Calculated properties

cubic ordered Mg$_{0.125}$Zn$_{0.875}$Se (space group No. 216), $\mathrm{C_{Se}}$, site 16e of an ordered alloy, neighbours 3×Zn and 1×Mg, ⟨d⟩ = 2.47 Å by HSE06 hybrid DFT -> minimum C–Se interatomic distance in charge state +2 1.85 Å, magnitude of the C displacement from its lattice site for defect charge +2 1.32 Å, minimum C–Se interatomic distance in charge state +1 1.97 Å, magnitude of the C displacement from its lattice site for defect charge +1 1.25 Å, minimum C–Zn interatomic distance in charge state 0 2.03 Å, magnitude of the C displacement from its lattice site for defect charge 0 0.16 Å
MgZnSe2 (space group P-4m2), C on Se's site, an ordered alloy by r2SCAN+rVV10 (remark: this charge state isn't settled) -> minimum C–Se interatomic distance in charge state +2 1.87 Å, magnitude of the C displacement from its lattice site for defect charge +2 1.43 Å, minimum C–Zn interatomic distance in charge state 0 2.03 Å, magnitude of the C displacement from its lattice site for defect charge 0 0.16 Å
rock-salt lead(II) selenide (space group No. 225), $\mathrm{C_{i}}$ by r2SCAN+rVV10 -> minimum C–Se interatomic distance in charge state +4 2.02 Å, minimum C–Se interatomic distance in charge state +2 1.99 Å, minimum C–Se interatomic distance in charge state -1 1.88 Å